Computed values

Pb3MgSe4 (space group R-3m), ε = +1.5% along [1-100], all other strain components zero
functional: DFT-HSE06
computed smallest direct gap: 0.959 eV